First-principles data

1. Hf$_3$Sc, (0001)-oriented film, thickness ≈ 10 Å: DFT-PBEsol density of states within about 0.2 eV of the Fermi level 1.323 states/eV per atom
2. δ-dinickel silicide(100), film thickness 7.4 Å: DFT-PBE density of states within about 0.2 eV of the Fermi level 0.645 states/eV per atom